Computed values

Task: estimate the r²SCAN+rVV10 result for AlSe in P63/mmc.
Answer: electrons per atom (filled shells, Al 3p) 1.8, electrons per atom (filled shells, Se 4p) 4.5 and band centre from the valence band top (filled shells, Se 4p) -3.27 eV

Task: estimate the r²SCAN+rVV10 result for the francium calcium iodide Fr2Ca3I8 in C2/m, No. 12.
Answer: electrons per atom (filled shells, I 5p) 5.7 and band centre from the valence band top (filled shells, I 5p) -0.97 eV

Q: What does r²SCAN+rVV10 give for C16H18O8Zn in C2, No. 5?
A: The electrons per atom (filled shells, O 2p) is 4.7 and the band centre from the valence band top (filled shells, O 2p) is -4.51 eV.

Task: estimate the r2SCAN meta-GGA result for the neodymium cobalt boride Nd2Co7B3 in P6/mmm, No. 191.
Answer: electrons per atom (filled shells, Nd 5d) 2.5, band centre from the Fermi level (filled shells, Nd 5d) -2.90 eV, electrons per atom (filled shells, Co 3d) 7.8, band centre from the Fermi level (filled shells, Co 3d) -2.31 eV, electrons per atom (filled shells, B 2p) 2.6 and band centre from the Fermi level (filled shells, B 2p) -3.86 eV

Q: What does r2SCAN meta-GGA give for the lanthanum copper silicide La11Cu4Si6 in C2/m, No. 12?
A: The electrons per atom (filled shells, La 5d) is 2.2, the band centre from the Fermi level (filled shells, La 5d) is -1.77 eV, the electrons per atom (filled shells, La 4f) is 0.1, the band centre from the Fermi level (filled shells, La 4f) is -1.36 eV, the electrons per atom (filled shells, Cu 3d) is 9.6 and the band centre from the Fermi level (filled shells, Cu 3d) is -3.37 eV.

Q: What does r²SCAN+rVV10 give for the zinc manganese telluride Zn2MnTe3 in P3m1, No. 156?
A: The electrons per atom (filled shells, Zn 3d) is 10, the band centre from the valence band top (filled shells, Zn 3d) is -6.97 eV, the electrons per atom (filled shells, Mn 3d) is 5.4, the band centre from the valence band top (filled shells, Mn 3d) is -3.07 eV, the electrons per atom (filled shells, Te 5s) is 1.9 and the band centre from the valence band top (filled shells, Te 5s) is -11.14 eV.

Q: What does r2SCAN meta-GGA give for the Hg-Tl compound Hg2Tl7 in P-3m1, No. 164?
A: The electrons per atom (filled shells, Hg 5d) is 9.9, the band centre from the Fermi level (filled shells, Hg 5d) is -7.28 eV, the electrons per atom (filled shells, Tl 6s) is 1.6, the band centre from the Fermi level (filled shells, Tl 6s) is -5.77 eV, the electrons per atom (filled shells, Tl 6p) is 1.6 and the band centre from the Fermi level (filled shells, Tl 6p) is -3.21 eV.

Task: estimate the r²SCAN+U result for the lithium copper cobalt fluoride LiCuCoF6 in P42nm, No. 102.
Answer: electrons per atom (filled shells, Cu 3d) 9.1, band centre from the valence band top (filled shells, Cu 3d) -2.88 eV, electrons per atom (filled shells, Co 3d) 6.6, band centre from the valence band top (filled shells, Co 3d) -5.04 eV, electrons per atom (filled shells, F 2p) 5.7 and band centre from the valence band top (filled shells, F 2p) -3.05 eV

Task: estimate the r2SCAN meta-GGA result for CaCd3O4 in Pm-3m.
Answer: electrons per atom (filled shells, Cd 4d) 9.9, band centre from the valence band top (filled shells, Cd 4d) -6.94 eV, electrons per atom (filled shells, O 2p) 5.3 and band centre from the valence band top (filled shells, O 2p) -2.07 eV

Task: estimate the r²SCAN+rVV10 result for Cu2WSe4 in I-42m.
Answer: electrons per atom (filled shells, Cu 3d) 9.6, band centre from the valence band top (filled shells, Cu 3d) -2.57 eV, electrons per atom (filled shells, W 5d) 4.9, band centre from the valence band top (filled shells, W 5d) -3.49 eV, electrons per atom (filled shells, Se 4p) 4.5 and band centre from the valence band top (filled shells, Se 4p) -3.12 eV

Q: What does r2SCAN meta-GGA give for Mo2Fe3Ge in R-3m?
A: The electrons per atom (filled shells, Mo 4d) is 5.4, the band centre from the Fermi level (filled shells, Mo 4d) is -2.51 eV, the electrons per atom (filled shells, Fe 3d) is 6.7, the band centre from the Fermi level (filled shells, Fe 3d) is -2.89 eV, the electrons per atom (filled shells, Ge 4s) is 1.3 and the band centre from the Fermi level (filled shells, Ge 4s) is -10.33 eV.

Task: estimate the r²SCAN+U result for the rubidium copper zinc fluoride Rb2CuZnF6 in Pmmm, No. 47.
Answer: electrons per atom (filled shells, F 2p) 5.8 and band centre from the valence band top (filled shells, F 2p) -2.84 eV